First-principles data

DFT (PBEsol) run on PbHg2ZnS4 (#121) finished: mh* (harmonic average over directions) = 0.692 mₑ, GH = 7.94 GPa, Young's modulus (Voigt–Reuss–Hill average) = 22.75 GPa, stiffness matrix element C11 = 74.46 GPa, stiffness matrix element C12 = 55.95 GPa
DFT-LDA run on TlCdRhCl6 (P312) finished: mh* (harmonic average over directions) = 4.108 mₑ
DFT (PBEsol) run on Rb2NaNbSe4 (#121) finished: mh* (harmonic average over directions) = 0.919 mₑ, GH = 4.55 GPa, Young's modulus (Voigt–Reuss–Hill average) = 12.54 GPa, stiffness matrix element C11 = 38.83 GPa, stiffness matrix element C12 = 6.65 GPa
r2SCAN meta-GGA run on CuGaSeTe (#9) finished: mh* (harmonic average over directions) = 0.192 mₑ